Computed values

* TiGeSi2O8 (Immm), +1.6% biaxial strain in the (001) plane: r²SCAN theoretical lowest direct bandgap 2.120 eV
* NaIrTe2 (P-3m1): HSE06 theoretical lowest direct bandgap 1.496 eV, directionally averaged hole effective mass (harmonic mean) 0.549 mₑ
* Ti3CuN2 (P63/mmc), on the lattice of Ti3ZnN2: r²SCAN nearest-neighbor distance averaged over all atoms 2.195 angstrom, avg. NN distance at the Cu site (12 neighbors) 2.887 angstrom
* zinc-blende AlP (F-43m), +2% uniaxial strain along [110]: GFN1-xTB (tight binding) volume 21.7 Å³/atom
* BaIrNiCu (R3m), +1.6% biaxial strain in the (0001) plane: r²SCAN volume 21.5 Å³/atom
* ferroelectric LiTaO3, +3% uniaxial strain along [0001], other dimensions held: PBEsol lowest zone-center optical phonon frequency (negative if imaginary) 137.9 1/cm
* GaAl3P3Sb (Cm), at 2 GPa: r²SCAN (remark: without LO-TO splitting) highest optical phonon frequency at Γ 438 1/cm
* MgTi2Mo (P4/mmm): SevenNet-0 (machine-learned potential) (remark: doubtful: it relaxed to a cell whose proportions differ from the given one's by over 8%) Voigt–Reuss–Hill shear modulus 23.37 GPa, Young's modulus (Voigt–Reuss–Hill average) 64.57 GPa, C11 140.6 GPa, C12 68.01 GPa, C13 79.98 GPa, C33 95.61 GPa
* Cd4MnSe2Te3 (Imm2): r²SCAN (remark: not the ground state) electron effective mass m* 0.09 mₑ
* alpha-rhombohedral B, +1.5% uniaxial strain along [11-20], other dimensions held: rMS-RPBEl theoretical band-gap energy 1.58 eV; vs experimental value: unstrained B (phase not stated): band gap = 1.5 eV (approximate)
* Zn2STe (P3m1), -1.2% biaxial strain in the (11-20) plane: Stillinger-Weber (force field) volume 23.9 Å³/atom
* CaTi2Se5 (C2): r²SCAN+rVV10 (remark: doubtful: it includes the strain energy of another functional's geometry) ΔEf -1.33 eV/atom
* NbMo5PtAl (Pmm2): PBEsol (remark: without LO-TO splitting) highest optical phonon frequency at Γ 342 1/cm
* Sc2InAlN4 (Pm), -2% uniaxial strain along [010]: PBEsol E_strain 2.532 meV per atom, uniaxial stress (+ tensile, − compressive) -3.107 GPa
* CuInTe2 (I-42d), -1% uniaxial strain along [100]: PBEsol (remark: doubtful: the gap is so narrow that the bands may be crossed or inverted) theoretical band-gap energy 0.02 eV; vs experimental value: unstrained CuInTe2 (chalcopyrite, I-42d): band gap = 0.95 eV (298 K)
* Sc2AlN3 (I4/mmm), +2.25% uniaxial strain along [001]: PET-MAD-S 1.6 (machine-learned potential) lowest zone-center optical phonon frequency (negative if imaginary) 122.9 1/cm
* HfInSn (Cmcm): mBEEF (remark: doubtful: it includes the strain energy of another functional's geometry) ΔEf -0.26 eV/atom
* Hf2Sn (I4/mmm), on the lattice of Ti2Sn: PBEsol theoretical band-gap energy 0.00 eV
* K2SrCd2S4 (C2/m): PBEsol electron effective mass m* 0.27 mₑ
* Co9Cu2Pd (Immm): MACE-MPA-0 (machine-learned potential) ΔEf 0.11 eV/atom
* MgLaNS (P4/mmm): PET-OMat-S+D3(BJ) (machine-learned potential) volume 18.6 Å³/atom
* AlGa3O4 (C2): HSE06 theoretical band-gap energy 3.41 eV
* Sn4AsSbBr2 (P2/m): HSE06 theoretical band-gap energy 0.00 eV
* LiZn2GaSe4 (I-42m): HSE06 ΔEf -0.96 eV/atom